Q: What does GGA-PBEsol give for orthorhombic Mo₂Nb₂CN₃ (Pmm2)?
A: The electrical resistivity at 300 K is 15.4 uOhm cm.

Task: estimate the GGA-PBEsol result for tetragonal ordered RuGa₀.₅Al₀.₅ (P4/mmm) (on the lattice of Co2GaAl).
Answer: electrical resistivity at 300 K 4.9 uOhm cm

Q: What does r²SCAN give for hexagonal Li₃Zn (P6₃/mmc)?
A: The electrical resistivity at 300 K is 17.4 uOhm cm.

Q: What does GGA-PBEsol give for tetragonal RhZnAl₄ (I4₁/amd)?
A: The electrical resistivity at 300 K is 10.1 uOhm cm.

Task: estimate the GGA-PBEsol result for HfZrMoCu (P4mm).
Answer: electrical resistivity at 300 K 26.3 uOhm cm

Task: estimate the GGA-PBEsol result for rhombohedral ZrW₂N₃ (R32) (on the lattice of TiW2N3).
Answer: electrical resistivity at 300 K 21.9 uOhm cm

Q: What does r²SCAN give for rhombohedral YNi₂Ge (R-3m)?
A: The electrical resistivity at 300 K is 14.7 uOhm cm.

Task: estimate the GGA-PBEsol result for trigonal Pt₃Au₂ (P-3m1).
Answer: electrical resistivity at 300 K 9.7 uOhm cm

Q: What does GGA-PBEsol give for monoclinic HfNiTi₂Si₄ (Pm)?
A: The electrical resistivity at 300 K is 84.0 uOhm cm.

Q: What does r²SCAN give for orthorhombic TaTiC₂ (Pmmn)?
A: The electrical resistivity at 300 K is 15.9 uOhm cm.

Experiment gives Pd3B (Pnma) a resistivity of 10 μΩ cm (293 K).
Task: estimate the r²SCAN result for Pd3B (P6322).
Answer: electrical resistivity at 300 K 11.1 uOhm cm

Task: estimate the GGA-PBEsol result for hexagonal Ni₃InSi₂ (P6/mmm).
Answer: electrical resistivity at 300 K 15.8 uOhm cm